Computed values

DFT-PBEsol gives a N-on-S substitution next to a Cl-on-S substitution (N_S–Cl_S) in 2H-tungsten(IV) sulfide [P63/mmc, hexagonal] (2H polytype, lattice parameters from experiment, C3v defect in the 0 charge state) a mean separation of the defect's nitrogen atom from 3 neighbouring tungsten atoms of 1.997 Å.